DFT results

Formula	Symmetry	Functional	Formation energy [eV per atom]
Ca4Ag2AuBi	R-3m, No. 166	DFT (r2SCAN)	-0.61